First-principles data

- V6Mo in C2/m, monoclinic: DFT (r2SCAN) minimum nearest-neighbour distance 2.540 Å
- Nb2TiC3(010) surface in C2/m, monoclinic, film 4.7 angstroms in thickness: r2SCAN+D3(BJ) workfunction 3.88 eV